Computed values

| crystal | space group | case | experiment | method | remark | result |
|---|---|---|---|---|---|---|
| VAgCs₂O₄ | Cmc2₁ | - | - | r2SCAN+rVV10 | - | CBM effective mass 0.62 m_e |
| NiCoB | Ima2 | - | - | SevenNet-l3i5 (machine-learned potential) | - | incompressibility 258 GPa |
| NiPt₃Si₄ | Cm | - | - | DFT (PBEsol) | - | formation energy from the elements -0.7 eV atom⁻¹ |
| Cs2TiCl3Br3 | R3m | (11-20) surface, 14.8 Å film | - | DFT (PBE) | - | CBM depth below vacuum 4.7 eV |
| rock-salt NaBr | Fm-3m | (110) surface, 6.4 Å film | NaBr (Fm-3m): surface energy = 0.178 J/m² ((001) face, extrapolated to 0 K, cleavage or contact angle) | DFT (PBE) | - | surface energy γ 0.3 J m⁻² |
| LiBO2 | I-42d | (110) surface, 7.4 Å film | - | rSCAN | doubtful: it includes the strain energy of another functional's geometry | surface energy γ 0.9 J m⁻² |
| PtGe2 | Pnnm | neutral Pt vacancy, 24-atom cell, Ge-rich | - | DFT (PBEsol) | - | E_f 1.3 eV |
| MoHf₃N₄ | Pmn2₁ | - | - | rVV10 | - | electronic density of states near the Fermi level (within about 0.4 eV) 0.385 states/eV per atom |
| ordered Cs₂Sb₁.₅As₀.₅P | Cm | - | - | PET-OMat-S (machine-learned potential) | - | incompressibility 9 GPa |
| (100)-oriented Pd₂Pt₃ surface | C2/m | 12.0 Å thick | - | DFT (PBEsol) | - | surface energy γ 1.9 J m⁻² |
| body-centered cubic gold | - | Hᵢ[0] defect, 32-atom supercell | - | r2SCAN+D4 | - | electronic density of states near the Fermi level (within about 0.4 eV) 0.267 states/eV per atom |
| KO (potassium peroxide) | P6̄2m | Cl_{O} defect (site 1 of 2), sublattice concentration 1/18 | - | DFT (PBE) | - | a 7.175 Å; lattice parameter c 5.434 Å; mean separation between the doped site and its nearest neighbour (NN) 2.913 Å; change in average atomic volume 7.075 % |